r²SCAN predicts that HoPtSn (P-62m) has an optical reflectivity R at 450 nm of 40 %, an optical reflectivity R at 550 nm of 48 %, an optical reflectivity R at 633 nm of 55 % and an optical reflectivity R at 650 nm of 55 %.
r²SCAN predicts that La2AgZn3 (Fmmm) has an optical reflectivity R at 450 nm of 54 %, an optical reflectivity R at 550 nm of 66 %, an optical reflectivity R at 633 nm of 67 % and an optical reflectivity R at 650 nm of 68 %.
r²SCAN predicts that tetragonal Sr2CuGa3Sn4 (P-4m2) has an optical reflectivity R at 450 nm of 58 %, an optical reflectivity R at 550 nm of 61 %, an optical reflectivity R at 633 nm of 61 % and an optical reflectivity R at 650 nm of 60 %.
r²SCAN gives tetragonal Sc3ZrCo4 (P4/mmm) an optical reflectivity R at 450 nm of 51 %, an optical reflectivity R at 550 nm of 47 %, an optical reflectivity R at 633 nm of 45 % and an optical reflectivity R at 650 nm of 45 %.